S-segregated Ru(0001)/wz-AlN(000-1) coincidence interface, N-terminated (solute on an Ru site, 1.0 Å from the interface, 0.76 nm²/solute, 4:3 matched surface cells, rotated 30°, AlN strained by 0.5%/0.5%) was studied in DFT-r2SCAN (remark: not checked against measurements; an idealized interface, with no sites tried inside the AlN), where its solute segregation energy, referenced to a substitutional site in bulk Ru (negative values favour segregation) equals -1.80 eV.